Calculated properties

an interstitial H2 molecule in amorphous In2O3, mean over sites beside voids; DD-PBE0 + transition-state theory with r2SCAN prefactors (remark: a learned potential made the glass; not checked against measurements); log₁₀(k/s⁻¹) of the lowest-barrier H2 migration hop at 100 °C, q = 0: 2.9; log₁₀(k/s⁻¹) of the lowest-barrier H2 migration hop at 250 °C, q = 0: 5.6; log₁₀(k/s⁻¹) of the lowest-barrier H2 migration hop at 400 °C, q = 0: 7.1
hydroxylated monoclinic HfO2(-111) surface (2.3 terminal OH/nm², 2.3 bridging OH/nm²), O atom (bonded to C, and to Hf of the surface) of intact adsorbed RuCpEt(CO)2, adsorbed at a surface density of 0.76 × 10¹⁴ per cm²; r2SCAN+rVV10; O-C bond distance: 1.17 angstrom; adsorbate–surface O–Hf bond length: 2.43 angstrom; height along the surface normal, measured from the adsorbate-free slab's topmost heavy atom: 0.7 angstrom
amorphous InGaZnO4 slab bearing 6.9 OH per square nanometer of surface, band of the umbrella of SiH3 bonded to O (mixed with the antisymmetric deformation of SiH3 bonded to O; one mode per cell) at the reacting site after the step O-H* + SiH3(NiPr2) → O-SiH3* + HNiPr2, in-plane cell area of 1.2 nm²; rev-vdW-DF2 (remark: such values missed their lab check in r2SCAN+rVV10; one small patch, and a learned potential made the glass; the product may have lower forms); harmonic vibrational frequency: 946 1/cm
orthorhombic ZrSi2 [Cmcm], isolated 1.1 nm thick (001) slab, 6-layer slab; PBEsol + non-self-consistent spin-orbit coupling on rescaled r2SCAN geometries; density of states at the Fermi level: 0.244 states/(eV atom)
the gas-phase abstraction Ru(CH2CHCHCH2)(PhEt) + F → Ru(cyclo[C(CHCH3)CHCHCHCHCH])(CH2CHCHCH2) + HF, PhEt: ethylbenzene; ωB97X-D3(BJ); length of the reacting C–H bond in the first reactant: 1.10 angstrom; C–H Mayer bond order in the first reactant (reacting bond): 0.94; q_Hirshfeld(Ru) in the first reactant: 0.32 e; q_Hirshfeld(C) at the reaction site in the first reactant: -0.07 e
AlH2(Me-amd) on Co(0001), Me-amd: N,N'-dimethylacetamidinate; detailed balance with unit sticking on rev-vdW-DF2 (remark: this method missed its lab check on binding energies); log10(k_d/s⁻¹) for desorption at 200 °C: -4.6; log10(k_d/s⁻¹) for desorption at 300 °C: -0.4; log10(k_d/s⁻¹) for desorption at 400 °C: 2.5
an O vacancy with added Cl near the interface of amorphous HfO2 on amorphous InGaZnO4, 5.7 Å into the amorphous HfO2 from interface 1; TASK (remark: one site in one model; shallow levels aren't counted; the passivant doesn't stay bonded at the defect; includes a wider rearrangement of the stack; its depth differs with its charge); energetically favored charge state with the Fermi level at the top of the valence band of amorphous InGaZnO4: 3 e; stable charge q with the Fermi energy at the amorphous InGaZnO4 conduction-band edge: 1 e
gaseous ZrCl3(OMe), name: trichloro(methoxo)zirconium; binary-encounter-Bethe (BEB) theory on G0W0 levels//ωB97X-D3(BJ) (remark: not checked against measurements); Maxwell-averaged electron ionisation rate coefficient ⟨σv⟩ at T_e = 2 eV: 3.1e-16 m³/s; Maxwell-averaged electron ionisation rate coefficient ⟨σv⟩ at T_e = 3 eV: 3.1e-15 m³/s; Maxwell-averaged electron ionisation rate coefficient ⟨σv⟩ at T_e = 5 eV: 2.3e-14 m³/s; Maxwell-averaged electron ionisation rate coefficient ⟨σv⟩ at T_e = 10 eV: 1.3e-13 m³/s
monoclinic Al7BN8 [Cm], Ba_Al, ordered compound, not a random alloy, Wyckoff site 4b, 4 × N at d_avg = 1.90 Å; HSE06 (remark: a lower state may be missing; not checked against measurements); most positive stable charge: 3 e; lowest stable net charge: -1 e
GaN, Ru_Ga, charge +2, spin 1/2, about Cs symmetry, nucleus: Ga with 4 N at 1.92 to 2.02 Å, 3.24 Å from the atom with the most spin, mean of 2 alike; r2SCAN on HSE06 geometries (remark: the isotropic part lacks core polarization; in a test radical the isotropic part was over 25% off the all-electron value); ⁶⁹Ga isotropic hyperfine coupling: 5.99 MHz; ⁶⁹Ga anisotropic hyperfine parameter b (A∥ = a + 2b): 1.87 MHz
gas-phase addition MoO2(C5H7O2)2 + H2O → MoO(C5H7O2)2(OH)2, acac: acetylacetonate; ωB97X-D3(BJ); internuclear distance R(H-O) of the ruptured bond in the reaction product: 1.91 angstrom
Si-rich a-SiN:H with 13 at.% H (Si52N56H16 model), reaction Si-H + H2 → Si-H + H2 of one molecule with one Si-H bond, one 1.49 Å bond chosen as representative, whose attacked Si has 1 H, 1 N and 2 Si neighbours and whose leaving H has 1 Si; PBE0-D3(BJ) on r2SCAN+rVV10 geometries (remark: the glass is a bond-switching model); calculated band gap at Γ of the host cell before the molecule is added: 4.08 eV; calculated cell bandgap at the Γ point with the molecule adjacent, prior to reaction: 4.07 eV; calculated E_g (Γ point, TS): 4.02 eV; calculated supercell band gap at Γ in the product state: 4.08 eV
cuprite Cu2O, Mg_Cu, spin magnetic moments of 1 and 0 μB in charge states 0 and -1, respectively, metastable in charge state 0; r2SCAN (remark: one charge would lose its carrier to a band; this method missed its lab check); ε(0/-1) − E_v: 0.87 eV; E_c − ε(0/-1): -0.08 eV
diffusion of the O interstitial or interstitialcy along the (11-21) twin boundary in WC-type TaN; PBEsol (remark: not checked against measurements); migration barrier along [1-100]: 2.96 eV; migration barrier along [11-2-6]: 2.96 eV; minimum migration barrier over directions, relative to the bulk value: -0.64 eV; migration barrier in the easiest direction minus the bulk's, plus the segregation energy: -2.00 eV
an SnS-type monolayer of SiGeS2 (Si and S above, Ge and S below), relaxed from a polar start; r2SCAN+rVV10 (remark: not checked against measurements; another form is lower than the polar one); calculated band gap: 1.72 eV
the reaction CH3N(CH)CH3* → N(CH3)2* + CH* on Al-terminated D023-ZrAl3(110); harmonic transition-state theory on optB88-vdW//rev-vdW-DF2 (remark: the same calculation in rev-vdW-DF2 missed its lab check on barriers); log10(k_f/s⁻¹) at 200 °C: 7.0; log10(k_f/s⁻¹) at 300 °C: 8.2; log10(k_f/s⁻¹) at 400 °C: 9.0; log10 of the reverse rate coefficient in s⁻¹ per surface site at 300 °C, for unit coverages of the reacting species: -5.5